Crystal	Symmetry	Functional	Largest absolute integrated magnetization in any Cr atomic sphere [Bohr magnetons]
CrF5Sc	P21/c	HSE06	3.08